Calculated properties

With r²SCAN, we obtain for polar orthorhombic (Pca21) Hf0.5Zr0.5O2 with uncompensated vacancies on 4.69% of the O sites (stress-free, one quasi-random Hf16Zr16O61 cell, single domain, axis 1 the long one and 3 along the polarization as counted from fluorite) (remark: not checked against measurements) an elastic stiffness C44 of 90 GPa, an elastic stiffness C55 of 89 GPa and an elastic stiffness C66 of 129 GPa.

Calculations on the polar Pca2₁ phase of Hf0.5Zr0.5O2 with 12.5 cat.% La and compensating vacancies on 3.12% of O sites (stress-free, one quasi-random Hf14Zr14La4O62 cell, single domain, axis 1 the long one and 3 along the polarization as counted from fluorite) with HSE (remark: not checked against measurements; the polar phase is strongly distorted) yield an elastic stiffness C44 of 74 GPa, an elastic stiffness C55 of 58 GPa and an elastic stiffness C66 of 77 GPa.

Calculations on Hf0.5Zr0.5O2:Ge (Pca2₁, Ge on 9.38% of cation sites) (stress-free, one quasi-random Zr15Hf14Ge3O64 cell, single domain, axis 1 the long one and 3 along the polarization as counted from fluorite) with LDA (remark: not checked against measurements) yield an elastic stiffness C44 of 78 GPa, an elastic stiffness C55 of 67 GPa and an elastic stiffness C66 of 111 GPa.

With r²SCAN+rVV10, we obtain for polar orthorhombic (Pca21) HfO2 with Bi on 6.25% of the cation sites and compensating vacancies on 1.56% of the O sites (stress-free, one quasi-random Hf30Bi2O63 cell, single domain, axis 1 the long one and 3 along the polarization as counted from fluorite) (remark: not checked against measurements) an elastic stiffness C44 of 93 GPa, an elastic stiffness C55 of 88 GPa and an elastic stiffness C66 of 124 GPa.

Calculations on the polar Pca2₁ phase of ZrO2 with 3.12 cat.% La and Cl on 1.56% of anion sites (stress-free, one quasi-random Zr31LaO63Cl cell, single domain, axis 1 the long one and 3 along the polarization as counted from fluorite) with r²SCAN (remark: not checked against measurements) yield an elastic stiffness C44 of 83 GPa, an elastic stiffness C55 of 77 GPa and an elastic stiffness C66 of 111 GPa.

Calculations on polar orthorhombic (Pca21) ZrO2 ((001) film at -3% biaxial strain, single domain, axis 1 the long one and 3 along the polarization as counted from fluorite) with LDA (remark: not checked against measurements) yield an elastic stiffness C44 of 91 GPa, an elastic stiffness C55 of 109 GPa and an elastic stiffness C66 of 157 GPa.

With r²SCAN+rVV10, we obtain for the polar Pca2₁ phase of Hf0.5Zr0.5O2 with 3.12 cat.% Y and H on 1.56% of anion sites (stress-free, one quasi-random Zr16Hf15YO63H cell, single domain, axis 1 the long one and 3 along the polarization as counted from fluorite) (remark: not checked against measurements) an elastic stiffness C44 of 91 GPa, an elastic stiffness C55 of 91 GPa and an elastic stiffness C66 of 129 GPa.

Calculations on the polar Pca2₁ phase of HfO2 with 6.25 cat.% Sr and compensating vacancies on 3.12% of O sites ((001) film at -2% biaxial strain, one quasi-random Hf30Sr2O62 cell, single domain, axis 1 the long one and 3 along the polarization as counted from fluorite) with r²SCAN+rVV10 (remark: not checked against measurements) yield an elastic stiffness C44 of 96 GPa, an elastic stiffness C55 of 93 GPa and an elastic stiffness C66 of 127 GPa.

With r²SCAN+rVV10, we obtain for HfO2:Ti (Pca2₁, Ti on 6.25% of cation sites) ((001) film at +1% biaxial strain, one quasi-random Hf30Ti2O64 cell, single domain, axis 1 the long one and 3 along the polarization as counted from fluorite) (remark: not checked against measurements) an elastic stiffness C44 of 91 GPa, an elastic stiffness C55 of 77 GPa and an elastic stiffness C66 of 124 GPa.

With LDA, we obtain for the polar Pca2₁ phase of Hf0.5Zr0.5O2 with 6.25 cat.% Y and compensating vacancies on 1.56% of O sites ((001) film at -2% biaxial strain, one quasi-random Hf15Zr15Y2O63 cell, single domain, axis 1 the long one and 3 along the polarization as counted from fluorite) (remark: not checked against measurements) an elastic stiffness C44 of 87 GPa, an elastic stiffness C55 of 92 GPa and an elastic stiffness C66 of 135 GPa.

Calculations on the polar Pca2₁ phase of ZrO2 with 6.25 cat.% Y and compensating vacancies on 1.56% of O sites ((111) film at +1% biaxial strain, one quasi-random Zr30Y2O63 cell, single domain, axis 1 the long one and 3 along the polarization as counted from fluorite) with r²SCAN (remark: not checked against measurements) yield an elastic stiffness C44 of 76 GPa, an elastic stiffness C55 of 61 GPa and an elastic stiffness C66 of 97 GPa.

Calculations on ZrO2:Ti (Pca2₁, Ti on 12.5% of cation sites) ((111) film at 0% biaxial strain, one quasi-random Zr28Ti4O64 cell, single domain, axis 1 the long one and 3 along the polarization as counted from fluorite) with r²SCAN (remark: not checked against measurements) yield an elastic stiffness C44 of 78 GPa, an elastic stiffness C55 of 57 GPa and an elastic stiffness C66 of 103 GPa.

Calculations on charge-compensated Y/Ti co-doped polar orthorhombic Hf0.5Zr0.5O2 (Pca2_1) with Y on 6.25% and Ti on 3.12% of cation sites and vacancies on 1.56% of O sites (stress-free, one quasi-random Zr15Hf14Y2TiO63 cell, single domain, axis 1 the long one and 3 along the polarization as counted from fluorite) with r²SCAN (remark: not checked against measurements) yield an elastic stiffness C44 of 81 GPa, an elastic stiffness C55 of 72 GPa and an elastic stiffness C66 of 113 GPa.

With LDA, we obtain for polar orthorhombic (Pca21) ZrO2 with N on 3.12% of the anion sites and H on 3.12% of the anion sites (stress-free, Zr32O60N2H2 cell, single domain, axis 1 the long one and 3 along the polarization as counted from fluorite) (remark: not checked against measurements) an elastic stiffness C44 of 81 GPa, an elastic stiffness C55 of 90 GPa and an elastic stiffness C66 of 122 GPa.

With GGA-PBEsol, we obtain for the polar Pca2₁ phase of Hf0.5Zr0.5O2 with 6.25 cat.% Sc and compensating vacancies on 1.56% of O sites ((111) film at -3% biaxial strain, one quasi-random Hf15Zr15Sc2O63 cell, single domain, axis 1 the long one and 3 along the polarization as counted from fluorite) (remark: not checked against measurements) an elastic stiffness C44 of 81 GPa, an elastic stiffness C55 of 88 GPa and an elastic stiffness C66 of 123 GPa.

Calculations on polar orthorhombic Hf0.5Zr0.5O2 (Pca2₁) with N on 3.12% of anion sites, charge-compensated by vacancies on 1.56% of O sites (stress-free, one quasi-random Hf16Zr16O61N2 cell, single domain, axis 1 the long one and 3 along the polarization as counted from fluorite) with r²SCAN (remark: not checked against measurements) yield an elastic stiffness C44 of 86 GPa, an elastic stiffness C55 of 84 GPa and an elastic stiffness C66 of 119 GPa.

With r²SCAN+rVV10, we obtain for charge-compensated La/Ti co-doped polar orthorhombic Hf0.5Zr0.5O2 (Pca2_1) with La on 6.25% and Ti on 3.12% of cation sites and vacancies on 1.56% of O sites (stress-free, one quasi-random Zr15Hf14La2TiO63 cell, single domain, axis 1 the long one and 3 along the polarization as counted from fluorite) (remark: not checked against measurements) an elastic stiffness C44 of 84 GPa, an elastic stiffness C55 of 75 GPa and an elastic stiffness C66 of 110 GPa.

Calculations on polar orthorhombic (Pca21) ZrO2 with Al on 6.25% of the cation sites, compensating vacancies on 1.56% of the O sites and uncompensated vacancies on 3.12% of the O sites (stress-free, one quasi-random Zr30Al2O61 cell, single domain, axis 1 the long one and 3 along the polarization as counted from fluorite) with HSE (remark: not checked against measurements) yield an elastic stiffness C44 of 75 GPa, an elastic stiffness C55 of 59 GPa and an elastic stiffness C66 of 96 GPa.

With LDA, we obtain for polar orthorhombic (Pca21) ZrO2 with Y on 6.25% of the cation sites and Ta on 6.25% of the cation sites ((001) film at 0% biaxial strain, one quasi-random Zr28Y2Ta2O64 cell, single domain, axis 1 the long one and 3 along the polarization as counted from fluorite) (remark: not checked against measurements) an elastic stiffness C44 of 85 GPa, an elastic stiffness C55 of 91 GPa and an elastic stiffness C66 of 128 GPa.

Calculations on the polar Pca2₁ phase of Hf0.5Zr0.5O2 with 6.25 cat.% Ga and compensating vacancies on 1.56% of O sites ((001) film at -3% biaxial strain, one quasi-random Hf15Zr15Ga2O63 cell, single domain, axis 1 the long one and 3 along the polarization as counted from fluorite) with r²SCAN+rVV10 (remark: not checked against measurements) yield an elastic stiffness C44 of 82 GPa, an elastic stiffness C55 of 87 GPa and an elastic stiffness C66 of 136 GPa.

Calculations on charge-compensated La/Y co-doped polar orthorhombic ZrO2 (Pca2_1) with La on 3.12% and Y on 3.12% of cation sites and vacancies on 1.56% of O sites (stress-free, one quasi-random Zr30LaYO63 cell, single domain, axis 1 the long one and 3 along the polarization as counted from fluorite) with GGA-PBEsol (remark: not checked against measurements) yield an elastic stiffness C44 of 77 GPa, an elastic stiffness C55 of 76 GPa and an elastic stiffness C66 of 106 GPa.

With r²SCAN, we obtain for the polar Pca2₁ phase of HfO2 with 6.25 cat.% Sc and compensating vacancies on 1.56% of O sites (stress-free, one quasi-random Hf30Sc2O63 cell, single domain, axis 1 the long one and 3 along the polarization as counted from fluorite) (remark: not checked against measurements) an elastic stiffness C44 of 90 GPa, an elastic stiffness C55 of 86 GPa and an elastic stiffness C66 of 124 GPa.

With HSE, we obtain for HfO2:Ti (Pca2₁, Ti on 9.38% of cation sites) (stress-free, one quasi-random Hf29Ti3O64 cell, single domain, axis 1 the long one and 3 along the polarization as counted from fluorite) (remark: not checked against measurements) an elastic stiffness C44 of 91 GPa, an elastic stiffness C55 of 68 GPa and an elastic stiffness C66 of 120 GPa.

With r²SCAN, we obtain for polar orthorhombic (Pca21) HfO2 with Mg on 3.12% of the cation sites and compensating vacancies on 1.56% of the O sites ((001) film at +1% biaxial strain, one quasi-random Hf31MgO63 cell, single domain, axis 1 the long one and 3 along the polarization as counted from fluorite) (remark: not checked against measurements) an elastic stiffness C44 of 87 GPa, an elastic stiffness C55 of 74 GPa and an elastic stiffness C66 of 114 GPa.